Simulation summary

AM05 predicts that BiMnCa2O6 (No. 12) (remark: doubtful: it includes the strain energy of another functional's geometry) has a formation enthalpy of -2.02 eV atom⁻¹.
HSE06 predicts that BiSn5Cu5Au (No. 1) has an electronic DOS in a window of about ±0.4 eV centered on the Fermi energy of 0.324 states/eV per atom.
optPBE-vdW gives the (11-20) surface of Cd4ZnSe2Te3 (R3m) (4.4 Å film) an ionization potential (IP) of 5.67 eV.
HSEsol gives a (100)-oriented surface of Sn2BaGe2 (No. 139) (4.9 Å thick) a computed energy gap of 0.00 eV.
mBJ predicts that Si-site Sb in alpha-quartz silica (No. 154) (11.1% Sb substitution) has a net μ_spin per cell of 1 μ_B and a maximum atom-resolved spin moment of 0.253 μ_B.
r2SCAN predicts that Ga3InY8O2 (No. 6) has an electronic DOS in a window of about ±0.4 eV centered on the Fermi energy of 0.529 states/eV per atom and an excess enthalpy over a mechanical mixture of P21/m Y4In2O and P21/m Y4Ga2O of 14.11 meV atom⁻¹.
PBEsol gives the (110) surface of Ru4Ir4Ni (I4/mmm) (11.3 Å film) an E_vac − EF of 5.37 eV.
MACE-MPA-0 (machine-learned potential) gives Fe10CrV3 (No. 38) a formation enthalpy of -0.04 eV atom⁻¹.
HSE06 gives a slab cut parallel to the (001) plane of ZnZr2Mg2 (around 10 Å in thickness, indices relative to the ordered structure's axes, outermost Mg exchanged for Cd) an E_vac − EF of 3.43 eV.
GAM predicts that a (010)-oriented surface of Sn3HgSbP (No. 11) (7.9 Å thick) has an E_vac − EF of 4.10 eV.
r2SCAN predicts that a neutral Mn vacancy in HMnOCl (No. 36) (32-site supercell) has an average outward displacement of the defect's nearest neighbors of 0.342 angstrom and a largest atomic shift in the host crystal of 0.637 angstrom.
rVV10 gives the (110) surface of FeW3 (Fm-3m) (8.7 Å film) a magnetization M of 0.36 μ_B/atom.
r²SCAN+SOC gives a neutral Ga vacancy in Ti2Pd2InGa (P-6m2) (36-atom cell, from the pure elements) a defect formation enthalpy ΔHf of 1.26 eV.
PET-OMat-S (machine-learned potential) gives TiV5Co5Ir (Cm) an average volume per atom of 12.7 Å^3/atom.
PBEsol predicts that Ag-site Pd (site 3 of 4) in Al2ZnAg9 (No. 123) (1/18 substitution) has an electronic DOS in a window of about ±0.4 eV centered on the Fermi energy of 0.311 states/eV per atom.
HSE06 gives a (001)-oriented surface of Sc2GeTe4 (No. 2) (12.8 Å thick) an ionization potential (IP) of 5.25 eV.
HSE06 gives a (11-20)-oriented surface of AlInPSb (No. 156) (4.2 Å thick) an E_surf of 0.39 J/m2.
PBEsol predicts that Zn3BeTe3S (No. 160) has a formation enthalpy of -0.45 eV atom⁻¹.
HSE06 gives a neutral Ru vacancy in RuSrSi3 (No. 107) (25-site supercell) an electronic DOS in a window of about ±0.4 eV centered on the Fermi energy of 0.320 states/eV per atom.
revM11 predicts that As-site O (site 4 of 4) in Al2Ga2PAs3 (No. 8) (1/12 substitution) (remark: doubtful: a hybrid seldom loses a moment, so this one has probably kept a false state from its start) has a computed largest spacing between adjacent energy levels near the Fermi level of 2.005 eV, a computed highest occupied to lowest unoccupied eigenvalue gap of 0.000 eV, a net μ_spin per cell of 0.000 μ_B and a maximum atom-resolved spin moment of 0.000 μ_B.
PBEsol predicts that Cu-site Pd in Cu2Ir (No. 164) (1/18 substitution) has an electronic DOS in a window of about ±0.4 eV centered on the Fermi energy of 0.719 states/eV per atom.
PBE0 gives Ga-site Li in Ga2S2Te (No. 109) (1/12 substitution) a computed largest spacing between adjacent energy levels near the Fermi level of 2.304 eV and a computed highest occupied to lowest unoccupied eigenvalue gap of 2.304 eV.
r2SCAN gives Fe-site Mn (next to 8 Fe) in Co3Fe5 (No. 166) (1/20 substitution) a unit-cell parameter a of 4.018 angstrom, a c-axis lattice parameter of 19.70 angstrom, an average bond length at the dopant site (8 nearest neighbors) of 2.500 angstrom and a relative change in volume per atom of 0.702 %.
r2SCAN predicts that a (110)-oriented surface of PtTa (No. 63) (8.1 Å thick) has an average nearest-neighbour interatomic distance of 2.636 angstrom, a vertical distance between the film's topmost and bottommost nuclei of 6.871 angstrom and a minimum interatomic distance of 2.613 angstrom.